DFT results

Task: estimate the PBEsol result for Ti_In (site 3 of 7) in monoclinic AlIn7P2Sb6 (Pm, no. 6) (sublattice concentration 1/14).
Answer: net spin moment of the cell 0.926 μB and largest spin moment on one atom 0.688 μB

Q: What does TASK give for Sb_Ge in orthorhombic Ca2GeO4 (Fddd, no. 70) (sublattice concentration 1/6)?
A: The net spin moment of the cell is 1 μB and the largest spin moment on one atom is 0.181 μB.

Task: estimate the HISS result for P_i⁰ in triclinic AgRhP2O8 (P-1, no. 2) (calculated in a cell of 36 atoms).
Answer: net spin moment of the cell 1 μB and largest spin moment on one atom 0.640 μB

Task: estimate the HSE06 result for a neutral La vacancy (site 2 of 2) in La3ScO6 (Amm2) (30-atom cell) (remark: doubtful).
Answer: net spin moment of the cell 3 μB

Task: estimate the PBEsol result for Si_B (site 2 of 2) in monoclinic Ba5B4O10F2 (C2/c, no. 15) (sublattice concentration 1/8).
Answer: net spin moment of the cell 1 μB and largest spin moment on one atom 0.090 μB

Q: What does r2SCAN give for Ge_N (site 5 of 7) in rhombohedral AlIn6N7 (R3m, no. 160) (with 14.3% germanium) (remark: doubtful)?
A: The net spin moment of the cell is 0.156 μB and the largest spin moment on one atom is 0.070 μB.

Task: estimate the r2SCAN result for a vanadium atom occupying a titanium lattice site in tetragonal TiZr4Hf2Sc (P4/mmm, no. 123) (sublattice concentration 1/4) (remark: doubtful: the cells may be in different spin or electronic states, so their differences needn't come from the stated change).
Answer: net spin moment of the cell 1.222 μB

Task: estimate the PBEsol+U result for Ag_Mg in rhombohedral Ti2MgCaO6 (R3, no. 146) (sublattice concentration 1/4).
Answer: net spin moment of the cell 0.999 μB and largest spin moment on one atom 0.400 μB

Q: What does r²SCAN+D3(BJ) give for Zn_Sn in cubic SnBaO3 (Pm-3m, no. 221) (sublattice concentration 1/8)?
A: The net spin moment of the cell is 2 μB and the largest spin moment on one atom is 0.171 μB.

Q: What does LDA give for Ge_Ta in trigonal Ta2SrBa3O9 (P-3m1, no. 164) (sublattice concentration 1/4)?
A: The net spin moment of the cell is 0.989 μB and the largest spin moment on one atom is 0.242 μB.

Q: What does TASK give for As_S in orthorhombic NiRb2S2 (Immm, no. 71) (with 25% arsenic)?
A: The net spin moment of the cell is 1 μB and the largest spin moment on one atom is 0.349 μB.

Q: What does HLE17 give for Pt_Cu in cubic CuBC4N4 (P-43m, no. 215) (sublattice concentration 1/4)?
A: The net spin moment of the cell is 1 μB and the largest spin moment on one atom is 0.773 μB.

Q: What does TM give for a neutral Ga vacancy (site 1 of 3) in Cu4Ga3AlO8 (P2/m) (32-atom cell)?
A: The net spin moment of the cell is 3 μB and the largest spin moment on one atom is 0.217 μB.

Task: estimate the r2SCAN result for S_P in cubic K2RbP (Fm-3m, no. 225) (sublattice concentration 1/8) (remark: doubtful: the moment doesn't fit the electron count, so bands are partly filled on this k-mesh).
Answer: net spin moment of the cell 0.750 μB and largest spin moment on one atom 0.021 μB

Task: estimate the r²SCAN+D3(BJ) result for Ge_N (6-fold site) in tetragonal HfBaN2 (P4/nmm, no. 129) (sublattice concentration 1/16).
Answer: net spin moment of the cell 1 μB and largest spin moment on one atom 0.315 μB

Q: What does v2-sregTM give for V_F⁰ (4-fold site) in monoclinic CsCOF3 (P2_1/c, no. 14) (calculated in a cell of 24 atoms)?
A: The net spin moment of the cell is 1 μB and the largest spin moment on one atom is 0.303 μB.

Q: What does PBEsol give for Fe_Ir⁰ in tetragonal Co3Ir4Fe (I4/mmm, no. 139) (calculated in a cell of 32 atoms) (remark: doubtful)?
A: The net spin moment of the cell is 18.74 μB.

Q: What does optB88-vdW+U give for Mn_Pb in rock-salt PbTe (Fm-3m, no. 225) (sublattice concentration 1/16)?
A: The net spin moment of the cell is 5.004 μB and the largest spin moment on one atom is 4.567 μB.

Q: What does PBEsol give for W_Mg in tetragonal Al2MgO4 (I4_1/amd, no. 141) (sublattice concentration 1/4)?
A: The net spin moment of the cell is 4 μB and the largest spin moment on one atom is 2.631 μB.

Task: estimate the Hartree-Fock result for H_i⁰ in monoclinic H3CuZnO3Cl (P2_1/m, no. 11) (calculated in a cell of 36 atoms).
Answer: net spin moment of the cell 3 μB and largest spin moment on one atom 0.936 μB

Q: What does LDA give for Si_Hg in stannite-type HgCu2GeS4 (sublattice concentration 1/4) (remark: doubtful: the moment doesn't fit the electron count, so bands are partly filled on this k-mesh)?
A: The net spin moment of the cell is 0.641 μB and the largest spin moment on one atom is 0.086 μB.

Q: What does PBEsol give for a vanadium atom occupying a cadmium lattice site in tetragonal CdAs2 (I4_122, no. 98) (sublattice concentration 1/16) (remark: doubtful: the moment doesn't fit the electron count, so bands are partly filled on this k-mesh)?
A: The net spin moment of the cell is 2.75 μB and the largest spin moment on one atom is 2.284 μB.

Q: What does rev-vdW-DF2 give for Pb substituting for Cu in KCuTe (P63/mmc) (1 in 8) (remark: doubtful: the moment doesn't fit the electron count, so bands are partly filled on this k-mesh)?
A: The net spin moment of the cell is 0.659 μB and the largest spin moment on one atom is 0.238 μB.

Q: What does r²SCAN+rVV10 give for Cd_In in trigonal Ga7InSe6S2 (P3m1, no. 156) (sublattice concentration 1/4) (remark: doubtful)?
A: The net spin moment of the cell is 0.333 μB and the largest spin moment on one atom is 0.018 μB.

Q: What does PBEsol give for As_Se (next to 4 Ca) in orthorhombic MgCa2BaSe4 (Cmcm, no. 63) (sublattice concentration 1/16)?
A: The net spin moment of the cell is 1 μB and the largest spin moment on one atom is 0.499 μB.

Q: What does r2SCAN give for Mo_Ag in wurtz-stannite CdAg2GeS4 (sublattice concentration 1/8)?
A: The net spin moment of the cell is 1 μB and the largest spin moment on one atom is 0.566 μB.

Task: estimate the r2SCAN result for Cl_S (site 1 of 2) in triclinic InPS2Se2 (P1, no. 1) (sublattice concentration 1/12).
Answer: net spin moment of the cell 1 μB and largest spin moment on one atom 0.240 μB

Q: What does r²SCAN+D4 give for V_Hg⁰ (site 1 of 3) in trigonal Zn4Hg3CdS8 (P3m1, no. 156) (calculated in a cell of 48 atoms) (remark: doubtful)?
A: The net spin moment of the cell is 0.250 μB and the largest spin moment on one atom is 0.034 μB.

Q: What does PBEsol+SOC give for Mo substituting for Ga in rock-salt GaN (Fm-3m) (1 in 27) (remark: doubtful: the moment doesn't fit the electron count, so bands are partly filled on this k-mesh)?
A: The net spin moment of the cell is 2.554 μB, the largest spin moment on one atom is 1.941 μB and the largest orbital moment on one atom, in size is 0.155 μB.

Task: estimate the LDA result for Rh_Sn in α-SnS (Pnma, no. 62) (sublattice concentration 1/16).
Answer: net spin moment of the cell 0.999 μB and largest spin moment on one atom 0.425 μB

Task: estimate the r²SCAN+D3(BJ)-ATM result for a neutral F vacancy in CsHgAlF6 (P312) (27-atom cell).
Answer: net spin moment of the cell 1 μB and largest spin moment on one atom 0.291 μB

Task: estimate the r2SCAN result for N_O in orthorhombic LiH2OCl (Pmma, no. 51) (sublattice concentration 1/8).
Answer: net spin moment of the cell 1 μB